Task: estimate the PBE result for tetragonal CaTl2Si2 (calcium thallium silicide) in P4mm (biaxial ε∥ = -1%, (110) plane).
Answer: strain energy 1.207 meV atom⁻¹ and direction-averaged in-plane stress σip (positive for tension) -0.628 GPa

Task: estimate the PBE result for NbSb2 in C2/m (-1.2% biaxial strain in the (010) plane).
Answer: strain energy 4.562 meV atom⁻¹ and direction-averaged in-plane stress σip (positive for tension) -2.597 GPa

Task: estimate the PET-OMat-S+D3(BJ) (machine-learned potential) result for anatase (titanium dioxide) (ε = +2% along [110], all other strain components zero).
Answer: strain energy 4.368 meV atom⁻¹ and uniaxial stress (+ tensile, − compressive) 5.951 GPa

Task: estimate the PET-MAD-S 1.6 (machine-learned potential) result for tetragonal Ba2NbSnO6 (barium niobium tin oxide) in P4/mmm (biaxial ε∥ = -2.25%, (001) plane).
Answer: strain energy 15.20 meV atom⁻¹ and direction-averaged in-plane stress σip (positive for tension) -8.127 GPa

Q: What does PBE give for trigonal ZnSiN2 (zinc silicon nitride) in P3m1 (shear strain of +2.25% between the [11-20] and [1-100] directions)?
A: The strain energy is 1.583 meV atom⁻¹ and the tangential stress is 2.097 GPa.

Task: estimate the PET-MAD-S 1.6 (machine-learned potential) result for layered LiTiO2 in R-3m (+0.8% uniaxial strain along [1-100]).
Answer: strain energy 0.374 meV atom⁻¹ and uniaxial stress (+ tensile, − compressive) 1.666 GPa

Q: What does MACE-MPA-0 (machine-learned potential) give for monoclinic ZrTi3Si3Ge in Pm (biaxial ε∥ = -1.2%, (001) plane)?
A: The strain energy is 3.438 meV atom⁻¹ and the direction-averaged in-plane stress σip (positive for tension) is -2.895 GPa.

Task: estimate the PET-MAD-S 1.6 (machine-learned potential) result for a two-dimensional crystal of LaTe3 (lanthanum tritelluride) (both in-plane lattice constants changed by +0.5%).
Answer: strain energy 0.641 meV atom⁻¹ and mean normal membrane stress (tension positive) 0.817 N/m